First-principles data

* Ba2IrO4 (P4/mmm), neutral O vacancy, 28-atom cell, from the pure elements: PBEsol (remark: not the ground state) formation energy E_f 3.30 eV
* TiSi2C3 (Cm, monoclinic), neutral point defect V(Ti) (site 2 of 2), 48-atom host supercell, chemical potentials taken from the elemental phases: r²SCAN formation energy E_f 6.64 eV
* NiPd2CoFe4 (P4/mmm, tetragonal), neutral point defect N(i), 32-atom host supercell, chemical potentials taken from the elemental phases: PET-OMat-S (machine-learned potential) formation energy E_f -0.35 eV
* La2PdCu3Al4 (P-4m2), neutral La-on-Pd antisite, 40-atom cell, from the pure elements: SCAN+rVV10 (remark: doubtful: it includes the strain energy of another functional's geometry) formation energy E_f 2.60 eV
* CuAuY2Si2 (P-6m2, hexagonal), neutral point defect V(Si) (next to 3 Au), 24-atom host supercell, chemical potentials taken from the elemental phases: r²SCAN formation energy E_f 1.96 eV
* GeSi13 (P1), neutral Si vacancy (site 3 of 7), 42-atom cell, Ge-rich: r²SCAN formation energy E_f 3.87 eV
* InTaO4 (Pnc2), neutral Ta-on-In antisite, 24-atom cell, from the pure elements: HSE06 (remark: doubtful: it includes the strain energy of another functional's geometry) formation energy E_f -0.47 eV
* OsSr2H6 (Fm-3m, cubic), neutral point defect Os(i), 72-atom host supercell, chemical potentials taken from the elemental phases: r2SCAN+D3(BJ) formation energy E_f 4.35 eV
* Cr2Y2CSi2 (C2/m, monoclinic), neutral point defect Cr(Y), 28-atom host supercell, chemical potentials taken from the elemental phases: PET-OMat-S (machine-learned potential) formation energy E_f 3.36 eV
* Pt2YCa (P4/mmm, tetragonal), neutral point defect V(Pt), 32-atom host supercell, chemical potentials taken from the elemental phases: PET-MAD-S 1.6 (machine-learned potential) formation energy E_f 1.90 eV
* Zr2Ti2NbN5 (R3m), neutral Zr-on-Nb antisite, 40-atom cell, from the pure elements: r²SCAN (remark: doubtful: the cells may differ in a second way, such as a distortion that only some of them made, so their differences needn't come from the stated change) formation energy E_f -1.63 eV
* Pt2SnSSe5 (P3m1, trigonal), neutral point defect V(S), 36-atom host supercell, chemical potentials taken from the elemental phases: MACE-MPA-0+D3(BJ) (machine-learned potential) formation energy E_f 1.77 eV
* SrAl2As2 (P63/mmc), neutral As vacancy, 40-atom cell, from the pure elements: r²SCAN (remark: doubtful: it includes the strain energy of another functional's geometry) formation energy E_f 3.79 eV
* NbNiO4 (I41md, tetragonal), neutral point defect V(Nb), 36-atom host supercell, chemical potentials taken from the elemental phases: HSE06 (remark: doubtful: it includes the strain energy of another functional's geometry) formation energy E_f 16.98 eV
* Sr3Li4Si2N6 (C2/m, monoclinic), neutral point defect Cu(i), 45-atom host supercell, chemical potentials taken from the elemental phases: PBEsol formation energy E_f 4.03 eV
* Cr2Hf (Fd-3m, cubic), neutral point defect V(Hf), 24-atom cell, Hf-rich growth conditions: mBEEF formation energy E_f 5.31 eV